Calculated properties

r2SCAN+rVV10 predicts that Cl₆HgKY [#163] has an EFG V_zz (Hg) of 0.50 ×10²¹ V/m², a (V_xx − V_yy)/V_zz at the Hg site of 0.00, a magnitude of C_Q(Hg) of 4.72 MHz and a position of the highest-frequency peak in the mercury NQR spectrum of 2.36 MHz. r2SCAN+rVV10 gives Cd₂HgTe₃ [#9] an EFG V_zz (Hg) of 0.37 ×10²¹ V/m², a (V_xx − V_yy)/V_zz at the Hg site of 0.11, a magnitude of C_Q(Hg) of 3.47 MHz and a position of the highest-frequency peak in the mercury NQR spectrum of 1.74 MHz. DFT-r2SCAN gives AuCNSc₃ [#164] a free-carrier plasma frequency of 2.43 eV, a Fermi velocity v_F (rms) of 3.41 ×10⁵ m/s, a ρλ of 35.1 ×10⁻¹⁶ Ω m², a smallest intraband plasma frequency of 0.58 eV, an ω_p,max of 2.95 eV and a ρ_0λ along the best axis of 23.9 ×10⁻¹⁶ Ω m². r2SCAN with HSE06 band edges gives interstitial Ga in NaGaO2 [Pna21] (remark: further charges may be stable) a zero-phonon line (ZPL) for hole capture at q = +1 of 2.50 eV. r2SCAN+rVV10 gives PtRhSb₆ [#12] an EFG V_zz (Pt) of -3.35 ×10²¹ V/m² and a (V_xx − V_yy)/V_zz at the Pt site of 0.16. DFT-HSE06 gives Sn vacancy in Ag2BeSnSe4 [I-4] an E(2+/+) - E_VBM of 0.40 eV, an E_CBM - E(2+/+) of 1.04 eV, an E(+/0) - E_VBM of 0.44 eV and an E_CBM - E(+/0) of 1.00 eV. r2SCAN+rVV10 with HSE06 band edges predicts that the selenium self-interstitial in S₅SeSr₆ [#12] has an E(2+/+) - E_VBM of 0.05 eV, an E_CBM - E(2+/+) of 3.31 eV, an E(+/0) - E_VBM of 0.40 eV, an E_CBM - E(+/0) of 2.96 eV, an E(0/2−) - E_VBM of 3.26 eV and an E_CBM - E(0/2−) of 0.10 eV. DFT-r2SCAN predicts that AuI₄KO₁₂ [#1] has a √⟨u²⟩ per Cartesian component for K at 298 K of 0.147 angstrom, a √⟨u²⟩ per Cartesian component for Au at 298 K of 0.101 angstrom, a √⟨u²⟩ per Cartesian component for I at 298 K of 0.108 angstrom and a √⟨u²⟩ per Cartesian component for O at 298 K of 0.141 angstrom. r2SCAN+rVV10 gives tetragonal Pb₂ZrTiO₆(110) [perovskite (100)]/tetragonal InGaP₂(001) [zincblende (100)] a separation work of 1.13 J/m^2 and an interface dipole potential step ΔV of -0.81 eV. DD-RSH-CAM gives a vacant sulfur site in S₃SbY [#11] (Wyckoff position 2e at (0.46, 0.25, 0.33)) an E(2+/0) - E_VBM of 0.82 eV and an E_CBM - E(2+/0) of 0.65 eV. HSE06 with spin–orbit coupling gives electron carriers in MgO₁₀P₂Ti₂ [#14] (remark: The electrons are so heavy that they may hop rather than move in bands, which the calculation assumes) a S at carrier concentration 1e+18 cm⁻³ and T = 300 K of -691 μV K⁻¹, a S at carrier concentration 1e+19 cm⁻³ and T = 300 K of -493 μV K⁻¹, a S at carrier concentration 1e+20 cm⁻³ and T = 300 K of -298 μV K⁻¹ and a S at carrier concentration 1e+21 cm⁻³ and T = 300 K of -120 μV K⁻¹. DFT-r2SCAN predicts that the 193Ir Mössbauer spectrum of Nb2IrZn [Pmmm] has a quadrupole splitting ΔE_Q of Ir of -2.26 mm/s, an EFG V_zz (Ir) of -13.2 ×10²¹ V/m² and a (V_xx − V_yy)/V_zz at the Ir site of 0.84. DFT-r2SCAN gives the 189Os Mössbauer spectrum of NiO₆OsRa [#149] an Os Mössbauer quadrupole coupling constant e²qQ of -2.57 mm/s, an EFG V_zz (Os) of -3.61 ×10²¹ V/m² and a (V_xx − V_yy)/V_zz at the Os site of 0.05. r2SCAN with spin–orbit coupling gives AgCoSc₂ [#123] an orbital contribution to the Sc magnetic moment with spins oriented along the c axis of -0.006 Bohr magnetons and a μ_orb of Sc (spins ∥ a) of -0.006 Bohr magnetons. DFT-r2SCAN gives BC₄NaO₈ [#63] (at a temperature of 300 K) a 4ph percentage of the scattering rate of heat-carrying modes of 16 and a percentage contribution of tunneling to thermal conductivity of 15. HSE06 with spin–orbit coupling predicts that electron carriers in As₃InZn₄ [#166] has a S at carrier concentration 1e+19 cm⁻³ and T = 300 K of -6 μV K⁻¹. HSE06 with spin–orbit coupling gives Zr3AlC2 MAX phase [P63/mmc] a Seebeck tensor component S_aa at room temperature without doping of 5 μV K⁻¹, a Seebeck tensor component S_aa at 600 K without doping of 11 μV K⁻¹, a Seebeck tensor component S_aa at 900 K without doping of 15 μV K⁻¹, a c-axis Seebeck coefficient α_c (undoped, T = 300 K) of -8 μV K⁻¹, a c-axis Seebeck coefficient α_c (undoped, T = 600 K) of -5 μV K⁻¹ and a c-axis Seebeck coefficient α_c (undoped, T = 900 K) of -2 μV K⁻¹. r2SCAN+rVV10 with HSE06 band edges gives orthorhombic Ca₂Si(011) on eulytite-type Bi₄Ge₃O₁₂(110) (remark: this method missed its lab check) a band offset CBM(film) − CBM(substrate) of -0.92 eV. r2SCAN+rVV10 with HSE06 band edges gives the 2D heterostructure SnS/BiTeI (remark: unreliable, as it has next to no gap) a band offset CBM(top layer) − CBM(bottom layer) of 2.313 eV. r2SCAN with HSE06 band edges gives a calcium antisite on the yttrium site in CaO₄Y₂ [#63] (growth conditions most conducive to defect formation) (remark: further charges may be stable) a ΔH_f (E_F = E_VBM + E_g/2) of -0.22 eV. DFT-r2SCAN predicts that CuPbS₃Y [#62] has an rms vibrational amplitude of Pb in the a direction at 298 K of 0.198 angstrom, an rms displacement of Pb along the b axis at 298 K of 0.173 angstrom, a 298 K rms displacement ⟨u_c²⟩^(1/2) of lead atoms of 0.132 angstrom, an rms vibrational amplitude of Y in the a direction at 298 K of 0.084 angstrom, an rms displacement of Y along the b axis at 298 K of 0.078 angstrom and a 298 K rms displacement ⟨u_c²⟩^(1/2) of yttrium atoms of 0.101 angstrom. r2SCAN+U gives GdFeO3-type BiMnO₃ an electron effective mass m* of 1.30 m₀. DFT-r2SCAN predicts that Ge₂Mn [#12] has a 55 component of the elastic stiffness tensor in Voigt notation of 20.0 GPa, a 25 component of the elastic stiffness tensor in Voigt notation of 7.4 GPa and a 35 component of the elastic stiffness tensor in Voigt notation of -11.3 GPa. DFT-r2SCAN predicts that the 197Au Mössbauer spectrum of Au₂Cu₃Zn₄ [#12] has a quadrupole splitting ΔE_Q of Au of -0.40 mm/s, an EFG V_zz (Au) of -3.52 ×10²¹ V/m² and a (V_xx − V_yy)/V_zz at the Au site of 0.68.